Calculated properties

- amorphous-phase InGaZnO4, O atom (of a hydroxyl; neighbours Zn at 1.96 Å (which has 4 O), Ga at 2.08 Å (5 O), Zn at 2.31 Å (5 O); H at 0.970 Å; 0.97 Å from the defect) at interstitial H (charge -1; as a hydroxyl; nearest metals Zn at 2.4 Å, Ga at 2.4 Å, Zn at 2.7 Å, In at 3.1 Å and In at 3.3 Å): HSE06 ΔSCF on r2SCAN geometries (remark: a learned potential made the glass; metals trap two of the electrons, and in HSE06 such forms are almost never as stable as charge +1; includes a lasting rearrangement of the glass; without the cell's charged background, about 0.2 eV higher per unit of positive charge) core-level O 1s binding-energy shift (relative to its element's mean in the defect-free film) 1.46 eV